| formula | system | method | remark | result |
|---|---|---|---|---|
| alpha-Al2O3 | vanadium dopant on an Al site, charge +2, atom: O with 1 V at 1.77 Å and 3 Al at 1.93 to 2.13 Å, 1.8 Å from the defect | r2SCAN ΔSCF | such values missed their lab check | ΔEB(O 1s) relative to the perfect crystal 1.30 eV; initial-state O 1s binding-energy shift with respect to the pristine crystal 2.44 eV; core-hole screening component of the oxygen 1s XPS chemical shift vs. the defect-free crystal -1.14 eV |
| hydroxylated MgO(111), with 13.1 bridging OH per nm² | loss peak (mostly the O-H stretch of OH bonded to three Mg) in the infrared difference spectrum (after less before, reacting groups only, field normal to the surface, 20 cm-1 line width) of the step O-H* + HfCl4 → O-HfCl3* + HCl, cell covering 0.9 square nanometres | r2SCAN+rVV10 | such values missed their lab check in r2SCAN+rVV10; the product may have lower forms | harmonic vibrational wavenumber ν̃ 3903 cm^-1 |
| a-SiO2/a-InGaZnO4 stack | In atom (bonded to 6 O at 2.11 to 2.26 Å; 2.5 Å from the defect's centre; 6.5 Å into the amorphous InGaZnO4 from the interface) at an O vacancy with added H (charge +3; 6.3 Å into the amorphous InGaZnO4 from the interface) in a stack | PBEsol ΔSCF on HSE06 geometries | atoms' shifts narrowly missed their lab check; one small model of the interface; includes a wider rearrangement of the stack; atoms move off their sites; the passivant doesn't stay bonded at the defect | In 3d binding energy shift with respect to the same atom without the defect 0.76 eV; initial-state term of ΔEB(In 3d) relative to the same atom in the defect-free model 0.76 eV; final-state relaxation contribution to the In 3d BE shift vs. the same atom with no defect 0.00 eV |
| a parallel bilayer of BN sliding from Ab Bc to Ab Ca stacking | at +4% biaxial strain, sites lettered from the bottom, anions in capitals | rev-vdW-DF2 | not checked against measurements; sensitive to the choice of valence shells | binding energy between the layers 19.25 meV Å⁻²; sliding barrier ΔE 4.99 meV per unit cell; sliding energy barrier per unit area 0.846 meV Å⁻²; τ_max for interlayer sliding 280 MPa |